Crystal, Space group, System, Method, Calculated occupied-unoccupied gap [eV]
Pb₇S₅Se₂, I4/mmm, "neutral S vacancy (VS) (site 1 of 3), 28 atoms per supercell", DFT-LDA, 0.000